DFT results

1. MgHfFe<sub>2</sub>Pt<sub>2</sub> (space group Imm2), biaxial ε<sub>∥</sub> = -1%, (001) plane: PBE density of states within about 0.2 eV of the Fermi energy 0.730 states/eV per atom, spin polarization P close to the Fermi level -30.34 %, maximum atom-resolved spin moment 2.392 Bohr magnetons, strain energy per atom 2.611 meV atom⁻¹, mean in-plane normal stress in the tension-positive convention -2.590 GPa
2. ReMoS<sub>2</sub>Te<sub>2</sub> (space group P3m1), ε<sub>biax</sub> = +2% in the (0001) plane, all other strains zero: PBE+D3(BJ) density of states within about 0.2 eV of the Fermi energy 0.501 states/eV per atom, strain energy per atom 7.948 meV atom⁻¹, mean in-plane normal stress in the tension-positive convention 3.270 GPa
3. TaMoS<sub>2</sub>Se<sub>2</sub> (space group P-6m2): LDA density of states within about 0.2 eV of the Fermi energy 0.465 states/eV per atom
4. Nb<sub>2</sub>W<sub>2</sub>Mo (space group Cm): PBEsol density of states within about 0.2 eV of the Fermi energy 0.501 states/eV per atom
5. AuScZn<sub>2</sub> (space group Fm-3m), with the lattice vectors of AuAgZn<sub>2</sub>: revPBE density of states within about 0.2 eV of the Fermi energy 0.324 states/eV per atom, average Fermi velocity 6.391 10⁵ m/s
6. Nd2NiSi3 (space group P-6m2): PBEsol density of states within about 0.2 eV of the Fermi energy 1.991 states/eV per atom, spin polarization P close to the Fermi level 60.69 %, maximum atom-resolved spin moment 2.954 Bohr magnetons
7. Sr2RuSnO6 (space group I4/m): PBE density of states within about 0.2 eV of the Fermi energy 0.498 states/eV per atom, spin polarization P close to the Fermi level -99.92 %, maximum atom-resolved spin moment 1.391 Bohr magnetons
8. titanium monosilicide (space group Cmmm), +0.8% axial strain in the [001] direction: PBEsol density of states within about 0.2 eV of the Fermi energy 0.563 states/eV per atom, strain energy per atom 0.436 meV atom⁻¹, σ (uniaxial, tension positive) 1.346 GPa
9. omega-Ta (space group P6/mmm): PW91 density of states within about 0.2 eV of the Fermi energy 1.042 states/eV per atom, average Fermi velocity 4.693 10⁵ m/s, single-crystal elastic constant C11 299.2 GPa, single-crystal elastic constant C12 178.4 GPa, single-crystal elastic constant C13 89.09 GPa, single-crystal elastic constant C33 451.7 GPa
10. ordered Li<sub>0.75</sub>Na<sub>0.25</sub> (space group Fm-3m): WC density of states within about 0.2 eV of the Fermi energy 0.463 states/eV per atom, average Fermi velocity 8.264 10⁵ m/s
11. Hf4ZrC2N3 (space group Imm2), -0.5% biaxial strain in the (001) plane: vdW-DF-cx density of states within about 0.2 eV of the Fermi energy 0.269 states/eV per atom
12. Pb<sub>2</sub>CuZnO<sub>4</sub> (space group P4/mmm), with the lattice vectors of Pb<sub>2</sub>CuCdO<sub>4</sub>: r²SCAN density of states within about 0.2 eV of the Fermi energy 0.095 states/eV per atom
13. CoNbSe<sub>4</sub> (space group P-6m2), biaxial ε<sub>∥</sub> = -0.5%, (0001) plane: vdW-DF-C09 density of states within about 0.2 eV of the Fermi energy 0.771 states/eV per atom, strain energy per atom 0.460 meV atom⁻¹, mean in-plane normal stress in the tension-positive convention -0.994 GPa
14. CsBi2 (space group Fd-3m): PBE+D3 (remark: doubtful) density of states within about 0.2 eV of the Fermi energy 0.726 states/eV per atom
15. ZrNbN<sub>2</sub> (space group P4/mmm): PBEsol density of states within about 0.2 eV of the Fermi energy 0.440 states/eV per atom
16. perovskite-type Sc<sub>3</sub>BIn: revTPSS density of states within about 0.2 eV of the Fermi energy 0.932 states/eV per atom